LDA predicts that a (010)-oriented surface of Y6BiSe5 (space group C2/m) (12.3 Å thick film) (remark: doubtful: it includes the strain energy of another functional's geometry) has a surface energy of 1.1 J/m2.

PBEsol gives a (110)-oriented surface of half-Heusler NaCdAs (9.2 Å thick film) an ionization energy of 3.6 eV.